{"formula": "LiZnSiPN4", "sg": "Pc", "xc": "HSE", "calculated least direct gap [eV]": 6.29}
{"formula": "Rh2UO6", "sg": "P-31m", "xc": "HSE", "calculated least direct gap [eV]": 1.74}